{"compound": "MgO", "space_group": "Fm-3m", "system": "+2.4% biaxial strain in the (110) plane", "method": "DFT-LDA", "energy relative to the unstrained cell [meV/atom]": 12.25, "mean in-plane stress, positive in tension [GPa]": 9.143}